Simulation summary

Calculations on a freestanding Hf0.5Zr0.5O2 membrane with (100) faces and 10 cation layers, derived from the tetragonal P42/nmc polymorph (indexing cell: 3.6 × 3.6 × 5.2 Å, cation order: alternating Hf/Zr planes, adsorbates: none) with r2SCAN on r2SCAN+rVV10 geometries (remark: not checked against measurements; it may have no barrier to the lower form; only metastable) yield a surface energy (mean of both faces) of 1.6 J/m², an energy relative to the bulk monoclinic (P21/c) phase of 494.7 meV per cation and a magnitude of the difference between its faces' vacuum levels of 0.00 eV. Calculations on the surface reaction BH2Cl_ads → BHCl_ads + H_ads on single-crystal Rh(111) with rev-vdW-DF2 (remark: not checked against measurements) yield a reaction energy (each species adsorbed separately) of 0.26 eV. With r2SCAN meta-GGA, we obtain for the Rh_{Si} defect in alpha-silicon nitride (Wyckoff position 6c, coordinated by 4 N at an average distance of 1.74 Å) (remark: this charge state isn't settled) a Bader charge of the Rh atom (defect charge +1) of 1.34 e, a Bader charge of the Rh atom (defect charge 0) of 1.21 e, a Bader charge of the Rh atom (defect charge -1) of 1.03 e, a Bader charge of the Rh atom (defect charge -2) of 0.72 e, a Bader charge of the Rh atom (defect charge -4) of -0.10 e and a Bader charge of the Rh atom (defect charge -5) of -0.67 e. Calculations on a free-standing (100) slab of polar orthorhombic (Pca21) HfO2 with 6 cation layers (bulk P along [001], HCl surface density of 1 per 25 Å² on each of the two faces) with one-shot HSE06 on r2SCAN+rVV10 orbitals and geometries (remark: not checked against measurements; sensitive to the arrangement of H; the k-mesh can miss a band edge) yield an electron affinity (from the bulk band edge, mean of both faces) of 3.00 eV. Calculations on layered hexagonal phase of AlN with a lutetium cation fraction of 16.7%, constrained to stay flat (on a wurtzite-phase (0001) template at +2% epitaxial strain, single quasirandom Al40Lu8N48 supercell) with HSE06 on r2SCAN+rVV10 geometries (remark: this method missed its lab check) yield a calculated band gap (counting any defect levels) of 3.4 eV. With PW6B95-D3(BJ)//ωB97X-D3(BJ), we obtain for the gas-phase ligand exchange MoBr4 + SiH2Cl2 → MoBr3Cl + SiH2BrCl (remark: not checked against measurements) a reaction enthalpy at 298 K of 13.4 kJ/mol. Calculations on the gas-phase reaction WF6 + Si(NH2)(OSiH3)3 → W(NHSi(OSiH3)3)F5 + HF (second reactant: a molecular model of an amino group on oxide; surface modeled: silicon oxynitride) with PW6B95-D3(BJ)//ωB97X-D3(BJ) (remark: not checked against measurements) yield a reaction enthalpy at 298 K of 28.1 kJ/mol. Calculations on the reaction Hf(NEtMe)4 → C12H31HfN4* + H* (by C-H scission; Hf(NEtMe)4 = tetrakis(ethylmethylamido)hafnium) at a full inhibitor layer of trimethoxy(propyl)silane (bound by Si(nPr)(OMe)3 → SiC6H15O3* + ½ H2; 1.9 per nm²), less one molecule per cell, on Ru (0001), bare (supercell area 1.57 nm², p_gas = 10 Pa) with transition-state theory on optB88-vdW//r2SCAN+rVV10 (remark: not checked against measurements; assumes that the H is carried off; with estimated vibrations) yield a log10 of the net rate per site in s⁻¹, ignoring competing reactions (150 °C) of 0.0, a log10 of the net rate per site in s⁻¹, ignoring competing reactions (250 °C) of 1.2 and a log10 of the net rate per site in s⁻¹, ignoring competing reactions (350 °C) of -0.1. With B2GP-PLYP-D3(BJ)//ωB97X-D3(BJ), we obtain for the gas-phase dissociative electron attachment e⁻ + TaS2 → TaS⁻ + S (remark: not checked against measurements) a thermochemical threshold energy at 0 K of 4.42 eV. Calculations on layered hexagonal phase of AlN with a gadolinium cation fraction of 8.33%, constrained to stay flat (0 GPa, Al44Gd4N48 quasirandom supercell, single configuration) with GGA-PBEsol (remark: not checked against measurements) yield an energy relative to the wurtzite phase of 192.4 meV per formula unit. Calculations on interstitial F at the ⟨100⟩ edge dislocation in Mo (Im-3m) (Burgers vector ⟨100⟩, line along ⟨011⟩, glide plane (011), one defect per 8.9 Å of line) with RPBE on PBEsol geometries (remark: the same calculation in r2SCAN missed its lab check in other metals) yield a binding energy to the dislocation (positive if they attract) of 3.93 eV. With r2SCAN with HSE06 band edges, we obtain for the Y_{Cd} defect in zinc-blende cadmium sulfide (chemical potentials referenced to the elemental phases) (remark: not checked against measurements) a formation energy with Fermi level in mid gap of -3.48 eV and a most stable charge with Fermi level in mid gap of 1 e. Calculations on the gas-phase reaction HfO2⁻ → HfO⁻ + O with ωB97M-V//ωB97X-D3(BJ) (remark: not checked against measurements) yield a dissociation energy at 0 K of 6.82 eV. Calculations on an O atom (bonded to 1 Ga and 2 Zn at 1.86 to 1.98 Å) in amorphous InGaZnO4 generated with a cooling rate of 3 K/ps (quenched, defect-free, sample ID 7) with r2SCAN meta-GGA (remark: such values missed their lab check; a learned potential made the glass) yield a quadrupole coupling C_Q of ¹⁷O of 4.49 MHz and a field-gradient asymmetry η of 0.54. With HSE06 hybrid DFT, we obtain for Ge on In's site next to N on O's site in bixbyite In2O3 (Ia-3) (charge +1, spin 1/2, on the In site with 6 O at a mean 2.18 Å, about C1 symmetry, nucleus: O with 4 In at 2.14 to 2.23 Å, 2.85 Å from the atom with the most spin) (remark: this charge is never the stable one) a net p spin on the atom (in its PAW sphere) of 0.033 electrons. Calculations on gaseous RuO2Cl2 (name: dichlorodioxoruthenium) with B2GP-PLYP-D3(BJ)//ωB97X-D3(BJ) yield an electronic energy of the triplet relative to the singlet of 0.80 eV.